Computed values

According to PBEsol (partly with r2SCAN force constants) + T-matrix and Boltzmann transport, a Sb dopant on a C site (SbC) in 4H-silicon carbide (4H polytype, hexagonal (h) C site, charge +1, no free-carrier scattering, 1e20 defects/cm³) (remark: the same calculation in r2SCAN missed its lab check on dopants that give free carriers; the defect's scattering is probably a little low; from a small supercell, whose images affect the defect strongly) has a mean phonon scattering rate at 2 THz due solely to defect-induced IFC changes of 0.12 ns⁻¹, a mean phonon scattering rate at 3 THz due solely to defect-induced IFC changes of 0.63 ns⁻¹, a mean phonon scattering rate at 4 THz due solely to defect-induced IFC changes of 2.2 ns⁻¹, a mean phonon scattering rate at 6 THz due solely to defect-induced IFC changes of 26 ns⁻¹, a mean phonon scattering rate at 8 THz due solely to defect-induced IFC changes of 170 ns⁻¹ and a mean phonon scattering rate at 12 THz due solely to defect-induced IFC changes of 82 ns⁻¹.

According to r2SCAN + T-matrix and Boltzmann transport, an As dopant on a Sn site (AsSn) in rutile tin dioxide (P42/mnm) (charge +1, no free-carrier scattering, 1e20 defects/cm³) (remark: this method missed its lab check on dopants that give free carriers; the defect's scattering is probably a little low) has a mean phonon scattering rate at 1.5 THz due solely to defect-induced IFC changes of 0.22 ns⁻¹, a mean phonon scattering rate at 2 THz due solely to defect-induced IFC changes of 0.79 ns⁻¹, a mean phonon scattering rate at 3 THz due solely to defect-induced IFC changes of 12 ns⁻¹, a mean phonon scattering rate at 4 THz due solely to defect-induced IFC changes of 31 ns⁻¹, a mean phonon scattering rate at 6 THz due solely to defect-induced IFC changes of 51 ns⁻¹ and a mean phonon scattering rate at 8 THz due solely to defect-induced IFC changes of 95 ns⁻¹.

At the PBEsol (partly with r2SCAN force constants) + T-matrix and Boltzmann transport level, substitutional Y (YC) in diamond (carbon) (charge -1, no free-carrier scattering, 1e20 defects/cm³) (remark: the same calculation in r2SCAN missed its lab check on dopants that give free carriers; from a small supercell, whose images affect the defect strongly) shows a mean phonon scattering rate at 4 THz due solely to defect-induced IFC changes of 10 ns⁻¹, a mean phonon scattering rate at 6 THz due solely to defect-induced IFC changes of 310 ns⁻¹, a mean phonon scattering rate at 8 THz due solely to defect-induced IFC changes of 450 ns⁻¹, a mean phonon scattering rate at 12 THz due solely to defect-induced IFC changes of 100 ns⁻¹, a mean phonon scattering rate at 16 THz due solely to defect-induced IFC changes of 180 ns⁻¹ and a mean phonon scattering rate at 24 THz due solely to defect-induced IFC changes of 130 ns⁻¹.

At the r2SCAN + T-matrix and Boltzmann transport level, interstitial B in β-Si3N4 (P63/m) (charge +1, no free-carrier scattering, 1e20 defects/cm³) (remark: this method missed its lab check on dopants that give free carriers; the defect's scattering is probably a little low; this method makes the pure crystal's conductivity far too high) shows a mean phonon scattering rate at 2 THz due solely to defect-induced IFC changes of 0.79 ns⁻¹, a mean phonon scattering rate at 3 THz due solely to defect-induced IFC changes of 14 ns⁻¹, a mean phonon scattering rate at 4 THz due solely to defect-induced IFC changes of 14 ns⁻¹, a mean phonon scattering rate at 6 THz due solely to defect-induced IFC changes of 100 ns⁻¹, a mean phonon scattering rate at 8 THz due solely to defect-induced IFC changes of 110 ns⁻¹ and a mean phonon scattering rate at 12 THz due solely to defect-induced IFC changes of 130 ns⁻¹.

At the HSE06 (partly with r2SCAN force constants) + T-matrix and Boltzmann transport level, P on In's site in ZnInGaO4 (R3m) (ordered model, charge +2, no free-carrier scattering, 1e20 defects/cm³) (remark: the same calculation in r2SCAN missed its lab check on dopants that give free carriers; the defect's scattering is probably a little low; the real, disordered material conducts heat much less well) shows a mean phonon scattering rate at 0.5 THz due solely to defect-induced IFC changes of 0.028 ns⁻¹, a mean phonon scattering rate at 1 THz due solely to defect-induced IFC changes of 0.46 ns⁻¹, a mean phonon scattering rate at 1.5 THz due solely to defect-induced IFC changes of 2.6 ns⁻¹, a mean phonon scattering rate at 2 THz due solely to defect-induced IFC changes of 14 ns⁻¹, a mean phonon scattering rate at 3 THz due solely to defect-induced IFC changes of 94 ns⁻¹ and a mean phonon scattering rate at 4 THz due solely to defect-induced IFC changes of 95 ns⁻¹.

According to r2SCAN + T-matrix and Boltzmann transport, a Ta dopant on an In site (TaIn) in indium phosphide (neutral, 2 unpaired electrons, 1e20 defects/cm³) (remark: this method missed its lab check; leaves out scattering by the defect's spin or reorientation) has a mean phonon scattering rate at 0.5 THz due solely to defect-induced IFC changes of 0.014 ns⁻¹, a mean phonon scattering rate at 1 THz due solely to defect-induced IFC changes of 0.32 ns⁻¹, a mean phonon scattering rate at 1.5 THz due solely to defect-induced IFC changes of 3.9 ns⁻¹, a mean phonon scattering rate at 2 THz due solely to defect-induced IFC changes of 25 ns⁻¹ and a mean phonon scattering rate at 3 THz due solely to defect-induced IFC changes of 34 ns⁻¹.

According to PBEsol (partly with r2SCAN force constants) + T-matrix and Boltzmann transport, a Mo dopant on an Al site (MoAl) in α-alumina (charge +3, no free-carrier scattering, 1e20 defects/cm³) (remark: the same calculation in r2SCAN missed its lab check on dopants that give free carriers; the defect's scattering is probably a little low) has a mean phonon scattering rate at 2 THz due solely to defect-induced IFC changes of 1.7 ns⁻¹, a mean phonon scattering rate at 3 THz due solely to defect-induced IFC changes of 10 ns⁻¹, a mean phonon scattering rate at 4 THz due solely to defect-induced IFC changes of 44 ns⁻¹, a mean phonon scattering rate at 6 THz due solely to defect-induced IFC changes of 250 ns⁻¹, a mean phonon scattering rate at 8 THz due solely to defect-induced IFC changes of 210 ns⁻¹ and a mean phonon scattering rate at 12 THz due solely to defect-induced IFC changes of 200 ns⁻¹.

According to PBEsol (partly with r2SCAN force constants) + T-matrix and Boltzmann transport, an Al interstitial (Al_i) in zinc-blende Ge0.5Si0.5 (ordered model, charge +1, no free-carrier scattering, 1e20 defects/cm³) (remark: the same calculation in r2SCAN missed its lab check on dopants that give free carriers; from a small supercell, whose images affect the defect strongly; the real, disordered material conducts heat much less well) has a mean phonon scattering rate at 0.5 THz due solely to defect-induced IFC changes of 0.0090 ns⁻¹, a mean phonon scattering rate at 1 THz due solely to defect-induced IFC changes of 0.14 ns⁻¹, a mean phonon scattering rate at 1.5 THz due solely to defect-induced IFC changes of 0.92 ns⁻¹, a mean phonon scattering rate at 2 THz due solely to defect-induced IFC changes of 11 ns⁻¹, a mean phonon scattering rate at 3 THz due solely to defect-induced IFC changes of 55 ns⁻¹ and a mean phonon scattering rate at 4 THz due solely to defect-induced IFC changes of 43 ns⁻¹.

According to r2SCAN + T-matrix and Boltzmann transport, interstitial Cu in cubic BAs (F-43m) (charge +1, no free-carrier scattering, 1e20 defects/cm³) (remark: this method missed its lab check on dopants that give free carriers) has a mean phonon scattering rate at 1.5 THz due solely to defect-induced IFC changes of 0.11 ns⁻¹, a mean phonon scattering rate at 2 THz due solely to defect-induced IFC changes of 0.39 ns⁻¹, a mean phonon scattering rate at 3 THz due solely to defect-induced IFC changes of 2.8 ns⁻¹, a mean phonon scattering rate at 4 THz due solely to defect-induced IFC changes of 17 ns⁻¹, a mean phonon scattering rate at 6 THz due solely to defect-induced IFC changes of 46 ns⁻¹ and a mean phonon scattering rate at 8 THz due solely to defect-induced IFC changes of 66 ns⁻¹.

According to HSE06 (partly with r2SCAN force constants) + T-matrix and Boltzmann transport, a Li interstitial (Li_i) in β-gallium oxide (charge +1, no free-carrier scattering, 1e20 defects/cm³) (remark: the same calculation in r2SCAN missed its lab check on dopants that give free carriers; the defect's scattering is probably a little low) has a mean phonon scattering rate at 1.5 THz due solely to defect-induced IFC changes of 1.3 ns⁻¹, a mean phonon scattering rate at 2 THz due solely to defect-induced IFC changes of 7.5 ns⁻¹, a mean phonon scattering rate at 3 THz due solely to defect-induced IFC changes of 66 ns⁻¹, a mean phonon scattering rate at 4 THz due solely to defect-induced IFC changes of 60 ns⁻¹ and a mean phonon scattering rate at 6 THz due solely to defect-induced IFC changes of 64 ns⁻¹.

At the PBEsol (partly with r2SCAN force constants) + T-matrix and Boltzmann transport level, an Al interstitial (Al_i) in silicon (charge +1, no free-carrier scattering, 1e20 defects/cm³) (remark: the same calculation in r2SCAN missed its lab check on dopants that give free carriers; from a small supercell, whose images affect the defect strongly) shows a mean phonon scattering rate at 1 THz due solely to defect-induced IFC changes of 0.025 ns⁻¹, a mean phonon scattering rate at 1.5 THz due solely to defect-induced IFC changes of 0.13 ns⁻¹, a mean phonon scattering rate at 2 THz due solely to defect-induced IFC changes of 0.55 ns⁻¹, a mean phonon scattering rate at 3 THz due solely to defect-induced IFC changes of 20 ns⁻¹, a mean phonon scattering rate at 4 THz due solely to defect-induced IFC changes of 50 ns⁻¹ and a mean phonon scattering rate at 6 THz due solely to defect-induced IFC changes of 53 ns⁻¹.

At the PBEsol (partly with r2SCAN force constants) + T-matrix and Boltzmann transport level, a Cl dopant on a P site (ClP) in zinc-blende boron phosphide (charge +2, no free-carrier scattering, 1e20 defects/cm³) (remark: the same calculation in r2SCAN missed its lab check on dopants that give free carriers; from a small supercell, whose images affect the defect strongly) shows a mean phonon scattering rate at 1.5 THz due solely to defect-induced IFC changes of 0.28 ns⁻¹, a mean phonon scattering rate at 2 THz due solely to defect-induced IFC changes of 1.0 ns⁻¹, a mean phonon scattering rate at 3 THz due solely to defect-induced IFC changes of 7.7 ns⁻¹, a mean phonon scattering rate at 4 THz due solely to defect-induced IFC changes of 90 ns⁻¹, a mean phonon scattering rate at 6 THz due solely to defect-induced IFC changes of 62 ns⁻¹ and a mean phonon scattering rate at 8 THz due solely to defect-induced IFC changes of 80 ns⁻¹.

According to PBEsol (partly with r2SCAN force constants) + T-matrix and Boltzmann transport, an O interstitial (O_i) in gallium nitride (charge -2, no free-carrier scattering, 1e20 defects/cm³) (remark: the same calculation in r2SCAN missed its lab check on dopants that give free carriers; the defect's scattering is probably a little low) has a mean phonon scattering rate at 1 THz due solely to defect-induced IFC changes of 0.29 ns⁻¹, a mean phonon scattering rate at 1.5 THz due solely to defect-induced IFC changes of 1.5 ns⁻¹, a mean phonon scattering rate at 2 THz due solely to defect-induced IFC changes of 5.5 ns⁻¹, a mean phonon scattering rate at 3 THz due solely to defect-induced IFC changes of 52 ns⁻¹, a mean phonon scattering rate at 4 THz due solely to defect-induced IFC changes of 83 ns⁻¹ and a mean phonon scattering rate at 6 THz due solely to defect-induced IFC changes of 73 ns⁻¹.

According to r2SCAN + T-matrix and Boltzmann transport, interstitial O in wurtzite AlN (P63mc) (charge -2, no free-carrier scattering, 1e20 defects/cm³) (remark: this method missed its lab check on dopants that give free carriers; the defect's scattering is probably a little low) has a mean phonon scattering rate at 2 THz due solely to defect-induced IFC changes of 2.2 ns⁻¹, a mean phonon scattering rate at 3 THz due solely to defect-induced IFC changes of 15 ns⁻¹, a mean phonon scattering rate at 4 THz due solely to defect-induced IFC changes of 76 ns⁻¹, a mean phonon scattering rate at 6 THz due solely to defect-induced IFC changes of 170 ns⁻¹, a mean phonon scattering rate at 8 THz due solely to defect-induced IFC changes of 140 ns⁻¹ and a mean phonon scattering rate at 12 THz due solely to defect-induced IFC changes of 130 ns⁻¹.

According to HSE06 (partly with r2SCAN force constants) + T-matrix and Boltzmann transport, a vanadium dopant on a Hf site in monoclinic hafnium oxide (P21/c) (charge +1, no free-carrier scattering, 1e20 defects/cm³) (remark: the same calculation in r2SCAN missed its lab check on dopants that give free carriers; the defect's scattering is probably a little low; the host's anharmonic force constants fit less well than usual) has a mean phonon scattering rate at 1.5 THz due solely to defect-induced IFC changes of 42 ns⁻¹, a mean phonon scattering rate at 2 THz due solely to defect-induced IFC changes of 95 ns⁻¹, a mean phonon scattering rate at 3 THz due solely to defect-induced IFC changes of 88 ns⁻¹, a mean phonon scattering rate at 4 THz due solely to defect-induced IFC changes of 77 ns⁻¹, a mean phonon scattering rate at 6 THz due solely to defect-induced IFC changes of 86 ns⁻¹ and a mean phonon scattering rate at 8 THz due solely to defect-induced IFC changes of 110 ns⁻¹.

At the HSE06 (partly with r2SCAN force constants) + T-matrix and Boltzmann transport level, a B dopant on an In site (BIn) in bixbyite indium oxide (C2-symmetric In site, neutral, B relaxed off the site, like an interstitial beside a vacancy, 1e20 defects/cm³) (remark: the same calculation in r2SCAN missed its lab check) shows a mean phonon scattering rate at 0.5 THz due solely to defect-induced IFC changes of 0.19 ns⁻¹, a mean phonon scattering rate at 1 THz due solely to defect-induced IFC changes of 3.8 ns⁻¹, a mean phonon scattering rate at 1.5 THz due solely to defect-induced IFC changes of 38 ns⁻¹, a mean phonon scattering rate at 2 THz due solely to defect-induced IFC changes of 120 ns⁻¹, a mean phonon scattering rate at 3 THz due solely to defect-induced IFC changes of 140 ns⁻¹ and a mean phonon scattering rate at 4 THz due solely to defect-induced IFC changes of 130 ns⁻¹.